We ran LAK on LuPd₂Ge in Pnma (crystal structure from r²SCAN, lattice constants ordered c < b < a) and found that its ballistic conductance per unit area across the (001) plane is 0.184 ×10¹⁵ S/m², its ballistic conductance per unit area across the (100) plane is 0.193 ×10¹⁵ S/m², its ballistic conductance per unit area across the (010) plane is 0.309 ×10¹⁵ S/m², its ballistic conductance per unit area across the (110) plane is 0.247 ×10¹⁵ S/m², its ballistic conductance per unit area across the (101) plane is 0.195 ×10¹⁵ S/m² and its ballistic conductance per unit area across the (011) plane is 0.233 ×10¹⁵ S/m².

We ran r²SCAN on a Ga atom (neighbours O at 1.84, 1.84 and 1.84 Å; H at 1.65 Å; nearest metal Zn at 2.87 Å; 1.65 Å from the defect) at an O vacancy holding one H (charge -1; as H on metal; the missing O was bonded to 1 In, 1 Ga and 1 Zn; nearest metals Ga at 1.8 Å, Zn at 2.1 Å, In at 2.3 Å, Zn at 2.9 Å and Zn at 3.2 Å) in underdense amorphous InGaZnO₄ of density 5.24 g/cm³ (remark: not checked against measurements; a learned potential made the glass; it may ionize in a larger cell; metals trap two of the electrons, and in HSE06 such forms are almost never as stable as charge +1; without the cell's charged background, about 0.2 eV higher per unit of positive charge; with the core hole its sign may differ) and found that its ΔE_B(Ga 1s, initial state) with respect to the pristine-film Ga average is 0.41 eV and its initial-state contribution to the Ga 1s binding energy shift, referenced to the same atom with no defect present is 0.31 eV.

We ran r²SCAN on an O atom (neighbours Ga at 1.88 Å (which has 4 O), Ga at 1.90 Å (4 O), Ga at 2.01 Å (4 O); 2.87 Å from the defect) at an O vacancy (charge +1; the missing O was bonded to 3 Ga; nearest metals Ga at 1.7 Å, Ga at 1.9 Å, Ga at 2.2 Å, Ga at 3.4 Å and Ga at 3.5 Å) in a-InGaO (In:Ga = 1:5) (remark: not checked against measurements; a learned potential made the glass; this form is never the stable one in HSE06) and found that its ¹⁷O isotropic hyperfine coupling constant is -94.0 MHz, its smallest-magnitude principal value of the ¹⁷O hyperfine tensor is -79.0 MHz, its principal ¹⁷O hyperfine coupling constant of intermediate magnitude is -79.0 MHz and its largest-magnitude principal value of the ¹⁷O hyperfine tensor is -125 MHz.

When a free-standing HfO₂ slab (parent phase: antipolar orthorhombic Pbca, orientation: (211), cation layers: 5) (indexed in a 10.0 × 5.2 × 5.0 Å basis, double-sided H₂O adsorption, 4 per side per 89 Å² cell) is calculated with r2SCAN on r2SCAN+rVV10 geometries (remark: the same calculation in r2SCAN+rVV10 missed its lab check), the surface energy σ (mean of both faces, relative to the crystal and free H2O at 0 K) is 0.4 J m⁻² and the ΔE_ads per H₂O vs. the bare slab (exothermic if negative) is -1.408 eV.

We ran r2SCAN+rVV10 on Sc-doped wurtzite AlN with Sc on 33.3% of cation sites (film orientation (0001), +2% biaxial strain, Al₃₂Sc₁₆N₄₈ simulation cell, one quasi-random structure) and found that its Q_Bader(Al), mean is 2.49 e, its Q_Bader(Sc), mean is 1.89 e and its Q_Bader(N), mean is -2.29 e.

We ran LAK on r2SCAN geometries on a Ga atom (neighbours O at 1.83, 1.86, 1.98 and 2.01 Å; nearest metal Ga at 2.77 Å; 1.79 Å from the defect) at an O vacancy (charge +1; the missing O was bonded to 1 In and 2 Ga; nearest metals Ga at 1.8 Å, Ga at 1.8 Å, In at 2.5 Å, Ga at 3.0 Å and Zn at 3.2 Å) in amorphous phase of In-Ga-Zn-O with 1:3:2 cation stoichiometry (remark: a learned potential made the glass; this form is never the stable one in HSE06) and found that its s-projected atomic spin population (PAW sphere) is 0.034 electrons, its α minus β p-electron population in the atom's PAW sphere is 0.064 electrons and its n_d↑ − n_d↓ in the atom's PAW sphere is 0.018 electrons.

When adsorbed CH₂CHCHC on N/Ti-terminated TiN(100) is calculated with r2SCAN+rVV10//rev-vdW-DF2 (remark: the same calculation in rev-vdW-DF2 missed its lab check), the E_f (vs. CH₄(g), H₂(g)) is 5.85 eV.

We ran PBE0-D3(BJ)//ωB97X-D3(BJ) on F atom elimination from FeF(CO) upon gas-phase electron capture to leave the Fe(CO)⁻ anion (remark: not checked against measurements) and found that its thermochemical threshold at 0 K is 4.74 eV.

When initially bare NiSi(010), in the setting Pnma, whose b is the shortest axis, after adsorbing 10.6 H per nm² (1.13 nm² cell) is calculated with r2SCAN+rVV10 (remark: a rebuilt layer, which a real surface needn't reach; the starting surface has a lower form), the mean Bader charge before modification of surface Si bonded to 1 H of the added atoms is 0.29 e, the final-state mean Bader charge of surface silicon bonded to 1 added H is 1.12 e, the average length of intact back bonds to Ni and Si before modification, for surface Si that bonds to 1 added H is 2.365 Å and the modified-surface average length of uncleaved back bonds to nickel and silicon, for surface silicon bound to 1 of the introduced hydrogen atoms is 2.339 Å.

We ran HISS on interstitial H near SiO₂ on Si-strained Si₀.₇₅Ge₀.₂₅(110) (5.2 Å from interface 2 in a-SiO₂, bonded to 1 O for q = +1 and to 1 Si for q = -1) (remark: one site in one model; one charge is only metastable; its depth differs with its charge; the same calculation in HSE06 missed its lab check) and found that its Fermi level position above the Si₀.₇₅Ge₀.₂₅ VBM where the stable charge state changes between +1 and 0 is 1.82 eV and its Fermi level position above the Si₀.₇₅Ge₀.₂₅ VBM where the stable charge state changes between +1 and -1 is 1.25 eV.

We ran B2GP-PLYP-D3(BJ)//ωB97X-D3(BJ) on the gas-phase ion-pair dissociation e⁻ + CrO₂Cl₂ → CrOCl₂⁺ + O⁻ + e⁻ (remark: not checked against measurements; the double hybrid and the other functionals disagree; spin-contaminated) and found that its thermochemical threshold at 0 K is 15.38 eV.

When a free-standing 1.29 nm thick (100) film of NiAl in Pm-3m (9 atomic layers, both faces Al-terminated, with 6.1 O atoms/nm² adsorbed in an ordered layer on the top face, 300 K, current along [011]) is calculated with r²SCAN (remark: not checked against measurements), the ballistic conductance per unit width for a Fermi level shift of -0.2 eV is 13.6 G₀/nm, the ballistic conductance per unit width for a Fermi level shift of -0.1 eV is 13.9 G₀/nm, the ballistic conductance per unit width for a Fermi level shift of +0.1 eV is 14.0 G₀/nm and the ballistic conductance per unit width for a Fermi level shift of +0.2 eV is 14.6 G₀/nm.

When an MFM capacitor at V = 0 (film: Pca21 Hf₀.₅Zr₀.₅O₂ (001), both electrodes: Mo (110)) (thickness: 8 cation planes, alloy: ordered, electrodes: bcc Mo strained to the film, model: abrupt, single-domain, P reference: cubic fluorite, top interface: 100% Al on the outermost cation sites and 1/2 O removed per site, P direction: top to bottom) is calculated with TASK on r2SCAN+rVV10 geometries (remark: not checked against measurements), the top-interface n-type SBH change from its stoichiometric value is 1.12 eV.

We ran transition-state theory on r2SCAN+rVV10 on MoOCl4 adsorbed on a full inhibitor layer of (dimethylamino)trimethylsilane (bound by SiMe3(NMe2) → SiC5H14N* + ½ H2; 2.0 per nm²) on clean W(110) (10 Pa gas pressure, 1.48 nm² cell) (remark: not checked against measurements; the inhibitors move aside, over an unknown barrier; with estimated vibrations) and found that its common logarithm of the fraction of sites occupied by the intact molecule at equilibrium at 400 °C, disregarding reactions is 0.0.

When a C atom occupying a Ga lattice site (C_Ga) in CuAu-I Ga₀.₅Al₀.₅As (ordered alloy) is calculated with r²SCAN, the Bader charge of the C atom in charge state +1 is -0.81 e, the Bader charge of the C atom in charge state 0 is -0.71 e and the Bader charge of the C atom in charge state -1 is -0.89 e.

We ran r2SCAN molecular dynamics on the Si primary knock-on atom (PKA) in ordered Si₀.₅Ge₀.₅ in F4̄3m (single 18.8 eV recoil event, 4 Ge nearest neighbours, 144-atom supercell at 0 K, initial velocity ~3° from [100] and 53° from the vector to one of those neighbours, aimed to miss the Ge atom 4.2 Å ahead by 1.8 Å) and found that its PKA displacement at t = 36.44 fs is 3.35 Å, its PKA displacement at t = 55.5 fs is 4.07 Å, its PKA displacement at t = 82.8 fs is 4.25 Å, its PKA displacement at t = 122.29 fs is 5.04 Å, its PKA displacement at t = 187.2 fs is 5.94 Å and its PKA displacement at t = 277.9 fs is 6.21 Å.

We ran PBE0-D3(BJ)//ωB97X-D3(BJ) on the gas-phase dissociation GaF3(PMe3) → GaF2(PMe3) + F (remark: not checked against measurements) and found that its BDE(0 K) is 5.48 eV.

We ran PBEsol on rescaled r2SCAN geometries on interstitial N in IrAl in Pm-3m (under 1 bar each of NH3 and H2, if no compound forms) (remark: not checked against measurements; the real crystal is probably full of vacancies, unlike this ideal one) and found that its common logarithm of the equilibrium N-to-host atom ratio in solid solution at 100 °C is -50.1, its common logarithm of the equilibrium N-to-host atom ratio in solid solution at 400 °C is -26.9 and its common logarithm of the equilibrium N-to-host atom ratio in solid solution at 800 °C is -15.9.

When the H–vacancy complex (Hᵢ–V_Ge) in alpha-quartz GeO₂ in P3₁21 (charge -1, atom: Ge with 4 O at 1.68 to 1.81 Å, 2.9 Å from the defect) is calculated with r²SCAN, the ground-state q_Bader(Ge) is 2.44 e and the change in Ge Bader charge relative to the perfect crystal is -0.08 e.

We ran PBE0-D3(BJ)//ωB97X-D3(BJ) on the gas-phase dissociative ionization e⁻ + NiF(dmap) → Ni(dmap) + F⁺ + 2 e⁻ (dmap: 1-dimethylamino-2-propoxo) (remark: not checked against measurements) and found that its thermochemical threshold at 0 K is 22.70 eV.

When HF attack in aqueous solution that breaks the Si–Si bond of the silicon model compound SiH₃-SiH₃ (3 additional explicit water molecules, 1 M etchant, associative mechanism) is calculated with PBE0-D3(BJ)/SMD//B3LYP-D4 (remark: this method missed its lab check), the ΔG(separated reactants → reactant complex) at 25 °C is 28.3 kJ/mol, the Gibbs free energy change for forming the intermediate adduct from the separated reactants at 25 °C is 84.8 kJ/mol, the Gibbs free energy change from the separate reactants to transition state 2 (Si–Si bond rupture with 2 H transfers) at 25 °C is 107.5 kJ/mol and the Gibbs free energy of the product complex relative to the separated reactants at 25 °C is -38.1 kJ/mol.

We ran PBEsol ΔSCF on r2SCAN+rVV10 geometries on a C atom (bonded to H and 2 C, and to Mo of the surface; C-C 1.44 to 1.46 Å, C-surface Mo 2.20 Å; one of 3 alike) of intact adsorbed PhSH on clean Mo(110) (areal coverage of 0.89 per square nanometer) (remark: not checked against measurements; at best metastable, as a reacted form is lower) and found that its core-level C 1s binding-energy shift (relative to C bonded to H and 2 C in gaseous PhSH, 1.39 and 1.39 Å from its heavy neighbours, after adding the adsorbate-free surface's work function) is -1.52 eV.

When ZB AlN containing 16.7% zinc and 16.7% hafnium (cation basis) (0 GPa, Al₃₂Zn₈Hf₈N₄₈ quasirandom supercell, single configuration) is calculated with r2SCAN+rVV10 (remark: the same calculation in HSE06 missed its lab check), the calculated E_gap (counting any defect levels) is 2.3 eV.

When an isolated pair of neutral Al and Sb atoms (lowest electronic state found, head-on collision, by centre-of-mass energy) is calculated with scalar-relativistic CCSD(T) (remark: not checked against measurements), the distance of closest approach at 1000 eV is 0.541 Å.

When gaseous SbOF2 (name: difluorooxoantimony) is calculated with r2SCAN-D4//ωB97X-D3(BJ) (remark: not checked against measurements), the vertical IP is 11.39 eV, the EA_v is 3.37 eV, the adiabatic EA is 3.75 eV and the VDE (anion) is 4.00 eV.

We ran r²SCAN on the P21/c monoclinic phase of HfO₂ with Mg dopants at 3.12% of cation sites and charge-neutralizing O vacancies at 1.56% of sites (epitaxially strained to the (001) plane of the polar phase at -2% biaxial strain, in its own lowest-energy orientation, single Hf₃₁MgO₆₃ SQS) (remark: not checked against measurements) and found that its smallest pseudocubic lattice constant is 4.927 Å, its intermediate pseudo-cubic cell parameter is 5.134 Å and its largest pseudocubic lattice parameter is 5.361 Å.

We ran GGA-PBEsol on a 6-atom Ru cluster on bare MgO(100) (lowest form found, unreacted with the surface) (remark: the same calculation in r2SCAN+rVV10 missed its lab check) and found that its binding energy per atom relative to isolated adatoms (positive = bound) is 3.34 eV, its E_detach (one atom to an isolated adatom) is 5.11 eV, its formation energy per atom relative to the bulk metal is 2.75 eV, its per-atom atomization energy of the supported cluster, to free atoms and the bare surface is 5.02 eV, its fragmentation energy, N → 4 + 2 atoms, both fragments adsorbed is 6.31 eV and its fragmentation energy, N → 3 + 3 atoms, both fragments adsorbed is 7.21 eV.

We ran HSE06 on r2SCAN geometries on an O atom (bonded to 2 In and 2 Zn at 1.92 to 2.29 Å) in amorphous phase of In-Ga-Zn-O with 5:1:6 cation stoichiometry (quenched sample no. 3, free of defects) (remark: such values missed their lab check; a learned potential made the glass) and found that its ¹⁷O quadrupolar coupling constant C_Q is -1.79 MHz.

When a single Ga impurity in organosilicate low-k glass (SiCOH) with one methyl group for each three Si (net charge +2, Fermi energy at midgap, cell average over ground-state sites) is calculated with HSE06 on r2SCAN geometries (remark: not checked against measurements; the glass is a bond-switching model), the solution energy referenced to the isolated Ga atom is 1.57 eV.

When a Ga atom (bonded to 5 O; 3.90 Å from the defect) at an O vacancy (charge +2; the missing O was bonded to 1 In and 2 Ga; nearest metals In at 2.2 Å, Ga at 2.2 Å, Ga at 2.3 Å, In at 3.4 Å and Zn at 3.4 Å) in amorphous phase of In-Ga-Zn-O with 2:3:1 cation stoichiometry is calculated with r²SCAN (remark: not checked against measurements; a learned potential made the glass; without the cell's charged background, about 0.2 eV higher per unit of positive charge; with the core hole its sign may differ), the ΔE_B(Ga 1s, initial state) with respect to the pristine-film Ga average is 0.62 eV and the initial-state contribution to the Ga 1s binding energy shift, referenced to the same atom with no defect present is 0.25 eV.

We ran r2SCAN+rVV10 on LaAlO₃ crystallized in a perovskite lattice ((001) film at +3% biaxial strain, space group Imma, pseudocubic axes a ≤ b) (remark: this method missed its lab check; r2SCAN+rVV10 missed a lab check of how strain shifts anatase's soft mode) and found that its soft-mode frequency (E ∥ a) is 141 cm-1, its b-axis soft-mode frequency is 141 cm-1, its soft-mode frequency (E ∥ c) is 171 cm-1, its soft-mode fraction of the ionic dielectric tensor component ε_ion,aa is 0.49, its proportion of the ionic dielectric response along b arising from the soft phonon is 0.49 and its soft-mode share of the c-axis lattice permittivity is 0.80.

We ran PBE0-D3(BJ)//ωB97X-D3(BJ) on the gas-phase dissociative electron attachment e⁻ + AsCl2(OEt) → AsCl(OEt) + Cl⁻ (remark: not checked against measurements) and found that its thermochemical threshold at 0 K is -0.12 eV.